Task: estimate the LAK on r²SCAN geometries result for an O atom (bonded to 2 In and 2 Zn; 2.06 Å from the defect) at interstitial H (charge -1; as a hydroxyl; nearest metals In at 2.4 Å, In at 2.6 Å, Zn at 2.7 Å, Zn at 2.7 Å and In at 2.8 Å) in In-Zn-O in the amorphous phase (In:Zn at. ratio 2:1) (remark: such values missed their lab check; a learned potential made the glass; it may ionize in a larger cell; metals trap two of the electrons, and in HSE06 such forms are almost never as stable as charge +1).
Answer: quadrupole coupling C_Q of ¹⁷O 2.41 MHz

Q: What does HSE06 on r²SCAN geometries give for an O atom (bonded to 2 In and 1 Ga; 3.13 Å from the defect) at an O vacancy (charge +2; the missing O was bonded to 1 In and 2 Ga; nearest metals Ga at 1.9 Å, Ga at 2.3 Å, In at 2.5 Å, In at 3.0 Å and Ga at 3.2 Å) in amorphous In-Ga-Zn-O (In:Ga:Zn = 2:3:1) (remark: such values missed their lab check; a learned potential made the glass)?
A: The quadrupole coupling C_Q of ¹⁷O is 5.45 MHz.

Task: estimate the LAK on r²SCAN geometries result for an O atom (bonded to 1 In and 2 Ga; 3.44 Å from the defect) at interstitial H (charge -1; as a hydroxyl; nearest metals Ga at 2.4 Å, Ga at 2.5 Å, Ga at 2.5 Å, In at 2.9 Å and Ga at 3.2 Å) in In-Ga-O in the amorphous phase (In:Ga at. ratio 1:2) (remark: such values missed their lab check; a learned potential made the glass; metals trap two of the electrons, and in HSE06 such forms are almost never as stable as charge +1).
Answer: quadrupole coupling C_Q of ¹⁷O 5.80 MHz

Q: What does HSE06 on r²SCAN geometries give for an O atom (bonded to 3 Ga; 3.85 Å from the defect) at an O vacancy (charge +2; the missing O was bonded to 3 Ga; nearest metals Ga at 1.8 Å, Ga at 2.4 Å, Ga at 2.6 Å, Ga at 2.9 Å and Ga at 3.3 Å) in amorphous Ga-Zn oxide (Ga:Zn = 5:1) (remark: such values missed their lab check; a learned potential made the glass; includes a lasting rearrangement of the glass)?
A: The quadrupole coupling C_Q of ¹⁷O is 6.10 MHz.